Simulation summary

Crystal	System	Method	Remark	Result
amorphous In-Ga-Zn oxide (In:Ga:Zn = 2:3:1)	O atom (bonded to 3 In and 1 Ga; 3.14 Å from the defect) at interstitial H (charge -1; as a hydroxyl; nearest metals Ga at 2.4 Å, Zn at 2.6 Å, In at 2.8 Å, Ga at 3.0 Å and Ga at 3.1 Å)	HSE06 on r²SCAN geometries	such values missed their lab check; a learned potential made the glass; metals trap two of the electrons, and in HSE06 such forms are almost never as stable as charge +1; includes a lasting rearrangement of the glass	¹⁷O quadrupolar coupling constant C_Q 1.48 MHz
amorphous phase of In-Ga-Zn-O with 1:4:1 cation stoichiometry	O atom (bonded to 1 In, 1 Ga and 1 Zn at 1.83 to 2.06 Å), defect-free, melt-quenched sample 3	r2SCAN meta-GGA	such values missed their lab check; a learned potential made the glass	¹⁷O quadrupolar coupling constant C_Q 5.40 MHz; asymmetry parameter η of the electric field gradient tensor 0.27
amorphous phase of In-Ga-Zn-O with 2:1:2 cation stoichiometry	O atom (bonded to 2 In and 2 Zn at 2.02 to 2.56 Å), defect-free, melt-quenched sample 6	HSE06 on r²SCAN geometries	such values missed their lab check; a learned potential made the glass	¹⁷O quadrupolar coupling constant C_Q 4.24 MHz
a-Ga-Zn-O (cation ratio Ga:Zn = 5:1)	O atom (bonded to 3 Ga; 2.81 Å from the defect) at an O vacancy (charge 0; the missing O was bonded to 2 Ga and 1 Zn; nearest metals Zn at 1.6 Å, Ga at 1.7 Å, Ga at 1.7 Å, Ga at 3.2 Å and Ga at 3.7 Å)	HSE06 on r²SCAN geometries	such values missed their lab check; a learned potential made the glass	¹⁷O quadrupolar coupling constant C_Q 4.93 MHz
amorphous phase of In-Ga-Zn-O with 1:1:4 cation stoichiometry	O atom (bonded to 4 Zn; to 3 Zn without the defect; 3.49 Å from the defect) at interstitial H (charge -1; as a hydroxyl; nearest metals Zn at 2.5 Å, Zn at 2.7 Å, Zn at 2.8 Å, Zn at 2.8 Å and Ga at 3.0 Å)	HSE06 on r²SCAN geometries	such values missed their lab check; a learned potential made the glass; metals trap two of the electrons, and in HSE06 such forms are almost never as stable as charge +1	¹⁷O quadrupolar coupling constant C_Q -1.27 MHz
amorphous In-Zn oxide (In:Zn = 1:5)	O atom (bonded to 2 In and 2 Zn; 2.73 Å from the defect) at an O vacancy (charge +2; the missing O was bonded to 1 In and 3 Zn; nearest metals Zn at 2.2 Å, In at 2.3 Å, Zn at 2.3 Å, Zn at 2.5 Å and Zn at 3.3 Å)	r2SCAN meta-GGA	such values missed their lab check; a learned potential made the glass	¹⁷O quadrupolar coupling constant C_Q 2.76 MHz; asymmetry parameter η of the electric field gradient tensor 0.34
a-In-Ga-O (cation ratio In:Ga = 1:1)	O atom (bonded to 2 In and 1 Ga; 3.08 Å from the defect) at an O vacancy (charge +2; the missing O was bonded to 3 In and 1 Ga; nearest metals In at 2.4 Å, In at 2.4 Å, Ga at 2.5 Å, In at 2.6 Å and Ga at 3.1 Å)	HSE06 on r²SCAN geometries	such values missed their lab check; a learned potential made the glass; includes a lasting rearrangement of the glass	¹⁷O quadrupolar coupling constant C_Q 5.38 MHz
amorphous InGaZnO4 (cooled at 3 K/ps)	O atom (bonded to 1 In, 1 Ga and 2 Zn; 3.99 Å from the defect) at an O vacancy with one H 2.2 Å away (charge -1; as H on metal; the missing O was bonded to 1 In, 1 Ga and 2 Zn; the metals nearest to the vacant site are Ga at 1.7 Å, Zn at 1.8 Å, Zn at 2.3 Å, In at 2.4 Å and Zn at 2.9 Å)	HSE06 on r²SCAN geometries	such values missed their lab check; a learned potential made the glass; metals trap two of the electrons, and in HSE06 such forms are almost never as stable as charge +1	¹⁷O quadrupolar coupling constant C_Q 1.93 MHz
a-Ga-Zn-O (cation ratio Ga:Zn = 2:1)	O atom (bonded to 2 Ga and 1 Zn at 1.82 to 1.98 Å) (the lower in coupling of 2 such), defect-free, melt-quenched sample 3	r2SCAN meta-GGA	such values missed their lab check; a learned potential made the glass; the sign means little, as η is near 1	¹⁷O quadrupolar coupling constant C_Q -4.18 MHz; asymmetry parameter η of the electric field gradient tensor 0.95
a-In-Zn-O (cation ratio In:Zn = 2:1)	O atom (bonded to 4 In; 3.21 Å from the defect) at an O vacancy holding one H (charge -1; as H on metal; the missing O was bonded to 3 In; nearest metals In at 1.8 Å, In at 2.0 Å, In at 3.0 Å, In at 3.5 Å and Zn at 3.5 Å)	r2SCAN meta-GGA	such values missed their lab check; a learned potential made the glass; it may ionize in a larger cell; metals trap two of the electrons, and in HSE06 such forms are almost never as stable as charge +1; includes a lasting rearrangement of the glass	¹⁷O quadrupolar coupling constant C_Q 1.25 MHz; asymmetry parameter η of the electric field gradient tensor 0.20
a-In-Ga-O (cation ratio In:Ga = 2:1)	O atom (bonded to 4 In at 2.16 to 2.23 Å), defect-free, melt-quenched sample 8	r2SCAN meta-GGA	such values missed their lab check; a learned potential made the glass	¹⁷O quadrupolar coupling constant C_Q -3.70 MHz; asymmetry parameter η of the electric field gradient tensor 0.75
a-Ga-Zn-O (cation ratio Ga:Zn = 1:2)	O atom (bonded to 1 Ga and 3 Zn; 3.08 Å from the defect) at an O vacancy holding two H (charge 0; as two H on metals; the missing O was bonded to 4 Zn; nearest metals Zn at 1.6 Å, Zn at 1.8 Å, Zn at 2.3 Å, Zn at 2.6 Å and Zn at 3.4 Å)	HSE06 on r²SCAN geometries	such values missed their lab check; a learned potential made the glass	¹⁷O quadrupolar coupling constant C_Q -2.19 MHz
a-In-Zn-O (cation ratio In:Zn = 5:1)	O atom (bonded to 3 In and 1 Zn; 3.29 Å from the defect) at an O vacancy (charge +2; the missing O was bonded to 3 In; nearest metals In at 2.3 Å, In at 2.5 Å, In at 3.0 Å, In at 3.6 Å and In at 3.7 Å)	LAK on r²SCAN geometries	such values missed their lab check; a learned potential made the glass; includes a lasting rearrangement of the glass	¹⁷O quadrupolar coupling constant C_Q -1.84 MHz
amorphous phase of In-Ga-Zn-O with 2:1:3 cation stoichiometry	O atom (bonded to 2 In and 2 Zn at 1.99 to 2.22 Å), defect-free, melt-quenched sample 3	r2SCAN meta-GGA	such values missed their lab check; a learned potential made the glass	¹⁷O quadrupolar coupling constant C_Q -3.66 MHz; asymmetry parameter η of the electric field gradient tensor 0.33
a-In-Zn-O (cation ratio In:Zn = 1:2)	O atom (bonded to 4 Zn; 3.92 Å from the defect) at an O vacancy (charge +2; the missing O was bonded to 1 In and 3 Zn; nearest metals Zn at 1.9 Å, Zn at 2.3 Å, In at 2.3 Å, Zn at 2.6 Å and Zn at 2.9 Å)	LAK on r²SCAN geometries	such values missed their lab check; a learned potential made the glass	¹⁷O quadrupolar coupling constant C_Q 1.17 MHz
amorphous phase of In-Ga-Zn-O with 1:2:1 cation stoichiometry	O atom (bonded to 1 In, 2 Ga and 1 Zn; 3.89 Å from the defect) at an O vacancy (charge +2; the missing O was bonded to 2 Ga and 2 Zn; nearest metals Ga at 2.1 Å, Zn at 2.2 Å, Zn at 2.5 Å, Ga at 2.6 Å and Ga at 3.4 Å)	HSE06 on r²SCAN geometries	such values missed their lab check; a learned potential made the glass	¹⁷O quadrupolar coupling constant C_Q -2.41 MHz
amorphous In-Ga-Zn oxide (In:Ga:Zn = 3:1:1)	O atom (bonded to 2 In and 1 Ga; to 1 In and 1 Ga without the defect; 3.54 Å from the defect) at an O vacancy holding two H (charge 0; as two H on metals; the missing O was bonded to 1 In and 2 Ga; nearest metals Ga at 2.0 Å, Ga at 2.2 Å, In at 2.7 Å, In at 3.4 Å and In at 3.6 Å)	LAK on r²SCAN geometries	such values missed their lab check; a learned potential made the glass	¹⁷O quadrupolar coupling constant C_Q 5.27 MHz
a-Ga-Zn-O (cation ratio Ga:Zn = 1:1)	O atom (bonded to 2 Ga and 2 Zn; 2.51 Å from the defect) at interstitial H (charge -1; as H on metal; nearest metals Zn at 1.7 Å, Ga at 1.8 Å, Zn at 2.6 Å, Ga at 2.7 Å and Zn at 2.7 Å)	r2SCAN meta-GGA	such values missed their lab check; a learned potential made the glass; usually not the lowest form at this charge	¹⁷O quadrupolar coupling constant C_Q 3.21 MHz; asymmetry parameter η of the electric field gradient tensor 0.62
a-In-Ga-O (cation ratio In:Ga = 1:2)	O atom (bonded to 1 In and 2 Ga; 3.06 Å from the defect) at interstitial H (charge -1; as H on metal; nearest metals Ga at 1.8 Å, In at 2.1 Å, In at 2.4 Å, In at 3.3 Å and Ga at 3.5 Å)	LAK on r²SCAN geometries	such values missed their lab check; a learned potential made the glass; usually not the lowest form at this charge; includes a lasting rearrangement of the glass	¹⁷O quadrupolar coupling constant C_Q 4.87 MHz
amorphous phase of In-Ga-Zn-O with 3:2:1 cation stoichiometry	O atom (bonded to 3 In; 3.76 Å from the defect) at an O vacancy holding one H (charge -1; as H on metal; the missing O was bonded to 1 In, 2 Ga and 1 Zn; nearest metals Ga at 1.8 Å, In at 1.9 Å, Ga at 2.3 Å, Zn at 2.3 Å and Ga at 3.5 Å)	LAK on r²SCAN geometries	such values missed their lab check; a learned potential made the glass; metals trap two of the electrons, and in HSE06 such forms are almost never as stable as charge +1	¹⁷O quadrupolar coupling constant C_Q -4.30 MHz
amorphous In-Zn oxide (In:Zn = 1:1)	O atom (bonded to 3 In; 3.52 Å from the defect) at interstitial H (charge -1; as a hydroxyl; nearest metals Zn at 2.5 Å, In at 2.6 Å, In at 2.8 Å, Zn at 2.8 Å and In at 3.5 Å)	r2SCAN meta-GGA	such values missed their lab check; a learned potential made the glass; it may ionize in a larger cell; metals trap two of the electrons, and in HSE06 such forms are almost never as stable as charge +1; includes a lasting rearrangement of the glass	¹⁷O quadrupolar coupling constant C_Q 5.81 MHz; asymmetry parameter η of the electric field gradient tensor 0.32
amorphous phase of In-Ga-Zn-O with 5:1:6 cation stoichiometry	O atom (bonded to 1 Ga and 2 Zn; 3.67 Å from the defect) at interstitial H (charge +1; as a hydroxyl; nearest metals Zn at 2.4 Å, Ga at 2.5 Å, In at 2.7 Å, In at 2.7 Å and In at 3.0 Å)	HSE06 on r²SCAN geometries	such values missed their lab check; a learned potential made the glass; includes a lasting rearrangement of the glass	¹⁷O quadrupolar coupling constant C_Q 3.73 MHz
a-In-Ga-O (cation ratio In:Ga = 1:5)	O atom (bonded to 3 Ga; 3.04 Å from the defect) at interstitial H (charge -1; as a hydroxyl; nearest metals Ga at 2.2 Å, In at 2.6 Å, Ga at 2.8 Å, Ga at 2.8 Å and Ga at 3.1 Å)	HSE06 on r²SCAN geometries	such values missed their lab check; a learned potential made the glass; metals trap two of the electrons, and in HSE06 such forms are almost never as stable as charge +1; includes a lasting rearrangement of the glass	¹⁷O quadrupolar coupling constant C_Q 4.88 MHz
amorphous In-Ga-Zn oxide (In:Ga:Zn = 10:1:1)	O atom (bonded to 3 In and 1 Ga at 2.06 to 2.31 Å), defect-free, quenched sample 7	HSE06 on r²SCAN geometries	such values missed their lab check; a learned potential made the glass	¹⁷O quadrupolar coupling constant C_Q 1.86 MHz